At the r2SCAN level, the zirconium vanadium boride ZrV₃B₄ (Pmm2) shows an intrinsic resistivity at 300 K of 23.7 μΩ-cm.

At the SevenNet-0 (machine-learned potential) level, Cu3Au-type TiPt₃ (remark: without LO-TO splitting) shows a highest Γ-point phonon frequency of 130 1/cm.